Calculated properties

When CeBeN2 (space group Cmcm) is calculated with DFT (r2SCAN), the elastic shear modulus is 91 GPa and the Young's modulus (Y) is 235 GPa.
When Rh2Sb (space group Pnma) is calculated with DFT (r2SCAN), the elastic shear modulus is 54 GPa and the Young's modulus (Y) is 148 GPa.
We ran DFT (PBE) on VIr3 (space group P63/mmc) and found that its elastic shear modulus is 201.5 GPa and its Young's modulus (Y) is 500 GPa.
When Re2O5 (space group C2/c) is calculated with DFT (PBE), the elastic shear modulus is 103 GPa and the Young's modulus (Y) is 256 GPa.
We ran DFT (r2SCAN) on NiRhSi2 (space group Pmn21) and found that its elastic shear modulus is 85 GPa and its Young's modulus (Y) is 222 GPa.
We ran DFT (r2SCAN) on LuY4Ag2Au3 (space group R-3m) and found that its elastic shear modulus is 31 GPa and its Young's modulus (Y) is 83 GPa.
We ran DFT (PBE) on zircon-type ZrSiO4 and found that its elastic shear modulus is 96.9 GPa and its Young's modulus (Y) is 251 GPa. Measurements on ZrSiO4 (I41/amd) find a shear modulus of 109 GPa (zircon, single crystal, 298 K, isotropic average, nonmetamict) and a Young's modulus of 210 GPa (zircon).
We ran DFT (PBE) on TiFeSi (space group P-62m) (treated as non-magnetic) and found that its elastic shear modulus is 95 GPa and its Young's modulus (Y) is 243 GPa.
We ran DFT (r2SCAN) on Mg2Ga2O5 (space group C2/m) and found that its elastic shear modulus is 98 GPa and its Young's modulus (Y) is 246 GPa.
When LiUF6 (space group R-3) is calculated with r2SCAN+rVV10, the elastic shear modulus is 21 GPa and the Young's modulus (Y) is 48 GPa.
We ran DFT (r2SCAN) on Li2Ga3 (space group I41/amd) and found that its elastic shear modulus is 38 GPa and its Young's modulus (Y) is 90 GPa.
We ran r2SCAN+rVV10 on Tl2SeO3 (space group C2/m) and found that its elastic shear modulus is 6 GPa and its Young's modulus (Y) is 17 GPa.
When V2CoH6 (space group Immm) is calculated with DFT (r2SCAN), the elastic shear modulus is 60 GPa and the Young's modulus (Y) is 154 GPa.
When TiNb3S6 (space group P6322) is calculated with DFT (PBE), the elastic shear modulus is 66 GPa and the Young's modulus (Y) is 160 GPa.
We ran r2SCAN+rVV10 on tetragonal PbSnF4 and found that its elastic shear modulus is 13 GPa and its Young's modulus (Y) is 36 GPa.
When V3Re3BeSi2 (space group P-62m) is calculated with DFT (r2SCAN), the elastic shear modulus is 140.6 GPa and the Young's modulus (Y) is 358 GPa.
When VCuB (space group Pnma) (treated as non-magnetic) is calculated with DFT (r2SCAN), the elastic shear modulus is 144 GPa and the Young's modulus (Y) is 361 GPa.
We ran DFT (PBE) on MnV2N3 (space group R-3m) and found that its elastic shear modulus is 214 GPa and its Young's modulus (Y) is 520 GPa.
We ran DFT (PBE) on HoFeBS (space group P4/nmm) (treated as non-magnetic) and found that its elastic shear modulus is 62 GPa and its Young's modulus (Y) is 151 GPa.
When TlF3 (space group Pm-3m) is calculated with DFT (r2SCAN), the elastic shear modulus is 26 GPa and the Young's modulus (Y) is 70 GPa.
When Tl3TaSe4 (space group I-43m) is calculated with r2SCAN+rVV10, the elastic shear modulus is 7.8 GPa and the Young's modulus (Y) is 21.2 GPa.
When BaSr2SiO5 (space group I4/mcm) is calculated with DFT (r2SCAN), the elastic shear modulus is 57 GPa and the Young's modulus (Y) is 143 GPa.
When TaCrP (space group P-62m) is calculated with DFT (r2SCAN), the elastic shear modulus is 125.9 GPa and the Young's modulus (Y) is 316 GPa.
We ran DFT (r2SCAN) on LuSc3O6 (space group R3) and found that its elastic shear modulus is 85 GPa and its Young's modulus (Y) is 220 GPa.
When NaClO2 (space group C2/c) is calculated with DFT (PBE), the elastic shear modulus is 10.2 GPa and the Young's modulus (Y) is 26 GPa.
When CsAu (space group Pm-3m) is calculated with r2SCAN+rVV10, the elastic shear modulus is 9 GPa and the Young's modulus (Y) is 23 GPa.
When scheelite SrWO4 is calculated with DFT (r2SCAN), the elastic shear modulus is 35.5 GPa and the Young's modulus (Y) is 92 GPa.
When V3ReB4 (space group Pmm2) is calculated with DFT (PBE), the elastic shear modulus is 218 GPa and the Young's modulus (Y) is 525 GPa.
We ran r2SCAN+rVV10 on Ca2AuN (space group Cmcm) and found that its elastic shear modulus is 36 GPa and its Young's modulus (Y) is 92 GPa.
When PaMn2P2 (space group I4/mmm) is calculated with DFT (r2SCAN), the elastic shear modulus is 65.1 GPa and the Young's modulus (Y) is 170 GPa.
We ran DFT (PBE) on SmRu2Si2 (space group I4/mmm) and found that its elastic shear modulus is 80 GPa and its Young's modulus (Y) is 203 GPa.
We ran DFT (r2SCAN) on LaRh2Ga (space group P63/mmc) and found that its elastic shear modulus is 26 GPa and its Young's modulus (Y) is 71 GPa.